{"compound": "tetragonal Ga12RuLa2", "space_group": "#125", "method": "r2SCAN meta-GGA", "states at the Fermi level [per eV per atom]": 0.27}